{"compound": "Ag6SbNbS8", "space_group": "P-4m2", "method": "DD-RSH-CAM", "calculated band gap [eV]": 3.54}
{"compound": "SrRu2GeAs", "space_group": "Fmm2", "system": "I4mm ordered phase", "method": "PBEsol", "remark": "doubtful: it relaxed to a cell whose proportions differ from the given one's by over 8%", "density of states within about 0.4 eV of the Fermi level [states/eV per atom]": 0.492}
{"compound": "RhNiCu3Al5", "space_group": "P4mm", "system": "(100) biaxial strain, ε = -1%", "method": "HSE06", "calculated band gap [eV]": 0.00}
{"compound": "NiCuAl2", "space_group": "Imm2", "system": "+1% biaxial strain in the (001) plane", "method": "EAM (force field)", "remark": "doubtful: it relaxed to a cell whose proportions differ from the given one's by over 8%", "energy relative to the unstrained cell [meV/atom]": 0.882, "mean in-plane stress, positive in tension [GPa]": 0.964}